Simulation summary

Cu2InGaO4 (space group No. 164) / PBE+U / mean electron effective mass 0.37 m_e
K4Ta3NbS12 (space group No. 160) / MS2 / mean electron effective mass 0.49 m_e
δ-GaSe (space group P63mc) / r²SCAN+D3(BJ) / mean electron effective mass 0.14 m_e; vs experiment: GaSe (phase not stated): electron mass 0.5 m_e (in the basal plane, indirect-gap conduction band minimum)
Hg4TiGeSe8 (space group C2) / mBJ / mean electron effective mass 0.36 m_e
TaAsO5 (space group No. 15) / DFT (PBE) / mean electron effective mass 0.74 m_e
GaBAl6N8 (space group No. 6) / PBEsol+D3(BJ) / mean electron effective mass 0.34 m_e
GeSn3Si2N8 (space group No. 6) / DFT (PBE) / mean electron effective mass 0.23 m_e
Ga3Al3AsP5 (space group No. 8) / PBE+D3(BJ) (remark: doubtful) / mean electron effective mass 0.36 m_e